With TASK, we obtain for Sr3TiFe2O9 [P4/mmm] (+1.6% uniaxial strain along [110], other dimensions held) a calculated energy gap of 0.00 eV.